Crystal  Method  Remark  Result
In0.875Ga0.125Sb/In0.625Al0.375Sb heterostructure grown on InAs0.3125Sb0.6875(110)  HSE06 + spin-orbit coupling  -  calculated energy gap of In0.875Ga0.125Sb 0.107 eV
In0.375Al0.5Ga0.125N/GaN heterostructure grown on GaN(10−10)  HSE06 + spin-orbit coupling  the electron barrier from the first layer into the second missed its lab check  calculated energy gap of In0.375Al0.5Ga0.125N 2.808 eV